First-principles data

We ran HSE06 on Ba2CdTe3 in Pnma and found that its calculated smallest valence-to-conduction band separation at the same k-point is 2.16 eV.
We ran HSE06 on PrHfSbO6 in P312 (remark: 4f levels left out) and found that its calculated smallest valence-to-conduction band separation at the same k-point is 5.33 eV.
We ran HSE06 on ScIn(BO3)2 in R-3 and found that its calculated smallest valence-to-conduction band separation at the same k-point is 6.29 eV and its calculated E_g (with SOC) is 5.98 eV.
When YSb₃Se₆ in P2₁/m is calculated with HSE06, the calculated smallest valence-to-conduction band separation at the same k-point is 1.22 eV.